When substitutional S on the O site in monoclinic HfO2 in P21/c (O site, CN = 3 (Hf), d_avg = 2.08 Å, M = 1 μB (q = +5), 0 μB (q = +4)) is calculated with DD-r2SCAN (remark: it has rearranged away from the named sites; one charge is never the lowest (negative U); the same atoms are lower as another defect; an unsure charge correction; the host also self-traps holes; such values missed their lab check), the vertical photoionization energy (hole release from charge +5) is 2.17 eV.
When substitutional Bi on the Si site in ordered Ge0.25Si0.75 in P-4m2 (ordered alloy, Wyckoff 2g, site coordination 2 Si + 2 Ge, d_avg = 2.38 Å) is calculated with DD-RSH-CAM, the distance from the Bi atom to its nearest neighbour, Si (charge +1) is 2.62 Å, the displacement of the Bi atom from the lattice site (charge +1) is 0.00 Å, the distance from the Bi atom to its nearest neighbour, Si (charge 0) is 2.64 Å and the displacement of the Bi atom from the lattice site (charge 0) is 0.03 Å.
We ran PBE0-D3(BJ)//ωB97X-D3(BJ) on the gas-phase dissociative electron attachment e⁻ + Ti(OiPr)3 → Ti(OiPr)2 + OiPr⁻ (remark: not checked against measurements) and found that its thermochemical threshold energy at 0 K is 2.93 eV.
When the reaction O-H* + SiHCl3 → O-SiHCl2* + HCl (first ligand exchange) on a-InGaZnO4 (6.9 OH/nm²) (1.16 nm² surface cell) is calculated with rev-vdW-DF2//r2SCAN+rVV10 (remark: not checked against measurements; one patch of a glass that a learned potential made), the reaction energy (from the separated reactants to the separated products) is -0.62 eV, the reaction energy (from the separated reactants to the separated products, at the best site found) is -0.75 eV, the reaction energy (from the separated reactants to the adsorbed products, before desorption) is -1.07 eV and the desorption energy of the gaseous product is 0.44 eV.
We ran RPBE//rev-vdW-DF2 on the loss of one H atom from adsorbed HCOO to the Co(0001) surface, leaving CO2* and H* (remark: not checked against measurements) and found that its reaction energy (each species adsorbed separately) is -0.19 eV.
When the gas-phase reaction YH2(OH)⁻ → YH2⁻ + OH is calculated with ωB97M-V//ωB97X-D3(BJ) (remark: not checked against measurements), the dissociation energy at 0 K is 5.38 eV.
We ran r2SCAN meta-GGA on a regular Si-Si bond near the interface of Si4O5N2 on Si(001) (0.1 Å into the amorphous Si4O5N2 from interface 2, total charge +1, reaction: Si-H-Si → Si-Si + H on a nearby anion) (remark: one path at one site in one model; an end point may not be fully relaxed; the path dips below its start; the products have a lower arrangement; not checked against measurements) and found that its reaction energy (final less initial state) is 0.13 eV.
We ran transition-state theory on r2SCAN+rVV10 on WCl5 adsorbed on a full inhibitor layer of bis(dimethylamino)dimethylsilane (bound by SiMe2(NMe2)2 + H* → SiC4H12N* + C2H7N; 1.8 per nm²), less one molecule per cell, on a-Al2O3 (7.2 OH/nm²) (1.11 nm² surface unit cell) (remark: not checked against measurements; one patch of a glass that a learned potential made; the slab has a lower form; with estimated vibrations) and found that its Arrhenius activation energy of molecular desorption (400 °C) is 1.77 eV, its log10 of the prefactor of molecular desorption in s⁻¹ (400 °C) is 18.1, its log10 of the rate constant of molecular desorption in s⁻¹ (250 °C) is 1.0, its log10 of the rate constant of molecular desorption in s⁻¹ (400 °C) is 4.8 and its log10 of the rate constant of molecular desorption in s⁻¹ (550 °C) is 7.2.
We ran optB88-vdW//rev-vdW-DF2 on CH3NCH2* dissociation to CH3NCH* + H* over Si-terminated TiSi(210) (lattice constants b < c < a) (remark: not checked against measurements) and found that its reaction energy (each species adsorbed separately) is 0.21 eV.
When gaseous CrF4 is calculated with PBE0-D3(BJ), the Cr-F distance (centre to ligand) is 1.699 Å, the intrinsic atomic orbital charge on the central Cr is 1.85 e and the Bader charge on the central Cr is 2.27 e.
We ran HSE06 hybrid DFT on 2% biaxially tensile-strained free-standing ML 2H-MoS2 containing one Nb_Mo defect and found that its most stable charge with Fermi level in mid gap is -1 e, its highest stable charge is 0.00 e and its lowest stable charge is -1 e.
We ran r2SCAN+rVV10 on the reaction NH2* + APTES → C9H22NO3Si* + NH3 (APTES = (3-aminopropyl)triethoxysilane) on amorphous Si3N4 with 4.3 NH2 and 4.3 NH per 100 Å² of surface (1.16 nm² surface unit cell) (remark: this method missed its lab check on barriers; crowded by its periodic images; its edge-sharing tetrahedra may be unusually reactive; one patch of a glass that a learned potential made; the slab has a lower form) and found that its activation barrier (from the adsorbed state) is 1.79 eV and its transition-state energy (relative to the separated reactants) is 0.42 eV.